First-principles data

| compound | space group | case | method | remark | result |
|---|---|---|---|---|---|
| hexagonal La2O3 | P-3m1 | F on O's site next to Sr on La's site, in its lowest form at each charge | HSE06 | the pair may not be bound; not checked against measurements | change in formation energy at a hydrostatic volume change of -1.5% (charge -2, Fermi level at the valence band top) 73 meV; change in formation energy at a hydrostatic volume change of +1.5% (charge -2, Fermi level at the valence band top) -85 meV; change in formation energy at -2% biaxial strain in the (001) plane (charge -2, Fermi level at the valence band top) 149 meV; change in formation energy at +2% biaxial strain in the (001) plane (charge -2, Fermi level at the valence band top) -427 meV; change in formation energy at -1% strain under uniaxial stress along [100] in the most favourable orientation (charge -2, Fermi level at the valence band top) -47 meV; change in formation energy at +1% strain under uniaxial stress along [100] in the most favourable orientation (charge -2, Fermi level at the valence band top) -56 meV |
| baddeleyite (ZrO2) | - | (Sc_Zr + Cl_O) complex, minimum-energy configuration at every charge state | HSE06 | not checked against measurements | change in formation energy at a hydrostatic volume change of -1.5% (charge 0) 87 meV; change in formation energy at a hydrostatic volume change of +1.5% (charge 0) -143 meV; change in formation energy at +2% biaxial strain in the (001) plane (charge 0) -368 meV; change in formation energy at -1% strain under uniaxial stress along [100] (charge 0) 20 meV; change in formation energy at +1% strain under uniaxial stress along [100] (charge 0) -30 meV |
| c-BN | - | (O_N + C_B) complex, minimum-energy configuration at every charge state | HSE06 | not checked against measurements | change in formation energy at a hydrostatic volume change of -1.5% (charge 0) 56 meV; change in formation energy at a hydrostatic volume change of +1.5% (charge 0) -57 meV; change in formation energy at -2% biaxial strain in the (001) plane in the most favourable orientation (charge 0) 91 meV; change in formation energy at +2% biaxial strain in the (001) plane in the most favourable orientation (charge 0) -142 meV; change in formation energy at -1% strain under uniaxial stress along [110] in the most favourable orientation (charge 0) -64 meV; change in formation energy at +1% strain under uniaxial stress along [110] in the most favourable orientation (charge 0) -130 meV |
| 3C-SiC | No. 216 | (V_Si + N_C) complex, minimum-energy configuration at every charge state | HSE06 | the spin is unsure; not checked against measurements | change in formation energy at a hydrostatic volume change of -1.5% (charge -1, Fermi level at the valence band top) -12 meV; change in formation energy at a hydrostatic volume change of +1.5% (charge -1, Fermi level at the valence band top) -2 meV; change in formation energy at -2% biaxial strain in the (001) plane in the most favourable orientation (charge -1, Fermi level at the valence band top) -168 meV; change in formation energy at +2% biaxial strain in the (001) plane in the most favourable orientation (charge -1, Fermi level at the valence band top) -205 meV; change in formation energy at -1% strain under uniaxial stress along [110] in the most favourable orientation (charge -1, Fermi level at the valence band top) -116 meV; change in formation energy at +1% strain under uniaxial stress along [110] in the most favourable orientation (charge -1, Fermi level at the valence band top) -79 meV |
| α-quartz SiO2 | No. 154 | (Na_i + Ga_Si) complex, minimum-energy configuration at every charge state | HSE06 | not checked against measurements | change in formation energy at a hydrostatic volume change of -1.5% (charge 0) 83 meV; change in formation energy at a hydrostatic volume change of +1.5% (charge 0) -76 meV; change in formation energy at -2% biaxial strain in the (001) plane (charge 0) 268 meV; change in formation energy at +2% biaxial strain in the (001) plane (charge 0) -231 meV; change in formation energy at -1% strain under uniaxial stress along [100] in the most favourable orientation (charge 0) 44 meV; change in formation energy at +1% strain under uniaxial stress along [100] in the most favourable orientation (charge 0) -89 meV |
| zinc-blende ZnSe | - | Fe_Zn center, minimum-energy configuration at every charge state | HSE06 | a doubtful electronic state; not checked against measurements | change in formation energy at a hydrostatic volume change of -1.5% (charge 0) 11 meV; change in formation energy at a hydrostatic volume change of +1.5% (charge 0) -11 meV; change in formation energy at -2% biaxial strain in the (001) plane (charge 0) -5 meV; change in formation energy at -1% strain under uniaxial stress along [110] (charge 0) -1 meV; change in formation energy at +1% strain under uniaxial stress along [110] (charge 0) 0 meV |
| monoclinic HfO2 | No. 14 | Nb_Hf center, minimum-energy configuration at every charge state | HSE06 | not checked against measurements | change in formation energy at a hydrostatic volume change of -1.5% (charge +1, Fermi level at the valence band top) -82 meV; change in formation energy at a hydrostatic volume change of +1.5% (charge +1, Fermi level at the valence band top) 65 meV; change in formation energy at -2% biaxial strain in the (001) plane (charge +1, Fermi level at the valence band top) -258 meV; change in formation energy at +2% biaxial strain in the (001) plane (charge +1, Fermi level at the valence band top) 165 meV; change in formation energy at -1% strain under uniaxial stress along [100] (charge +1, Fermi level at the valence band top) -62 meV; change in formation energy at +1% strain under uniaxial stress along [100] (charge +1, Fermi level at the valence band top) 60 meV |
| wurtzite GaN | P63mc | B on Ga's site next to Fe on Ga's site, in its lowest form at each charge | HSE06 | not checked against measurements | change in formation energy at a hydrostatic volume change of -1.5% (charge 0) -239 meV; change in formation energy at a hydrostatic volume change of +1.5% (charge 0) 229 meV; change in formation energy at -2% biaxial strain in the (001) plane (charge 0) -493 meV; change in formation energy at +2% biaxial strain in the (001) plane (charge 0) 427 meV; change in formation energy at -1% strain under uniaxial stress along [100] in the most favourable orientation (charge 0) -85 meV; change in formation energy at +1% strain under uniaxial stress along [100] in the most favourable orientation (charge 0) 67 meV |